Computed values

Within GGA-PBEsol, C54 TiSi₂ (ε_biax = +2% in the (001) plane) is found to have a longest distance from Si to its first shell of neighbours of 2.819 Å and a strain normal to the (001) plane of -0.464 %.